At the PBEsol level, B replacing P (B_P) in zinc blende indium phosphide (F4̄3m) (charge state -2) shows a distance between B and its 4 nearest In neighbours of 2.26 Å and a B–In stretching force constant for the 4 nearest In neighbors of 7.3 eV/Å².